rVV10 gives Rh3Th (Pm-3m) a lattice constant a of 4.178 Å. Experiment gives Rh3Th (Pm-3m) a = 4.148 Å (L1_2). PBE+D3 predicts that TaCaO2N (Pmc21) has a lattice constant a of 7.794 Å, a lattice constant b of 5.552 Å and a lattice constant c of 5.667 Å.